Simulation summary

With DFT (r2SCAN), we obtain for L12 TiPt3 in Pm-3m a density of 17.44 g/cm3, a formation energy with respect to competing phases of -63 meV/atom, a crystal binding energy relative to isolated atoms of 6.35 eV/atom and a DOS at the Fermi level of 0.25 per eV per atom.

Calculations on TiTaCo3Ga in P3m1 with DFT (r2SCAN) yield a rigidity modulus of 107 GPa and a modulus of elasticity of 271 GPa.

Calculations on the (0001) surface of Sc6HfZr2N6 in P-31m with r2SCAN+rVV10 yield a γ_surf of 1.72 J m-2.

With hybrid DFT (HSE06), we obtain for Nd3YSe6 in R3 (remark: 4f levels left out) a theoretical electronic band gap of 2.81 eV.

With DFT (r2SCAN), we obtain for Cs2BaCaH6 in Fm-3m a cell volume per atom of 23.1 A^3/atom.

Calculations on the (1 1 0) face of YMgAlGeO6 in P2_1/c with DFT (r2SCAN) yield a γ_surf of 1.16 J m-2.

Calculations on LaBiHfO6 in P312 with DFT (r2SCAN) yield a theoretical electronic band gap of 2.43 eV.

Calculations on Mg8ZnMo15O32 in Cm with r2SCAN+U yield a compression modulus of 156 GPa.